rev-vdW-DF2 predicts that the reaction AlH3(N(CH3)3)(g) + MoO2Br2(g) → Mo(s) + 1/2 AlBr3(g) + 1/2 AlBr(g) + HCN(g) + 2 CO(g) + 11/2 H2(g) (remark: this method missed its lab check, putting depositions too far uphill) has an electronic reaction energy of 5.43 eV, a reaction free energy with each gas at 1 bar (200 °C) of -0.42 eV, a reaction free energy with each gas at 1 bar (300 °C) of -1.42 eV and a reaction free energy with each gas at 1 bar (400 °C) of -2.43 eV.
optB88-vdW//rev-vdW-DF2 predicts that the reaction Rh(cod)Cp(g) + 1/4 CH3OH(g) → Rh(s) + cod(g) + CpH(g) + 1/4 CO(g) (cod: 1,5-cyclooctadiene) (remark: this method missed its lab check, putting depositions too far uphill) has an electronic reaction energy of 0.54 eV, a reaction free energy with each gas at 1 bar (200 °C) of -0.42 eV, a reaction free energy with each gas at 1 bar (300 °C) of -0.61 eV and a reaction free energy with each gas at 1 bar (400 °C) of -0.79 eV.
RPBE//rev-vdW-DF2 predicts that the reaction RuF5(g) + 5/6 (CH3)2NNH2(g) → Ru(s) + 5/3 HCN(g) + 5 HF(g) (remark: this method missed its lab check, putting depositions too far uphill) has an electronic reaction energy of -2.08 eV, a reaction free energy with each gas at 1 bar (200 °C) of -5.59 eV, a reaction free energy with each gas at 1 bar (300 °C) of -6.25 eV and a reaction free energy with each gas at 1 bar (400 °C) of -6.92 eV.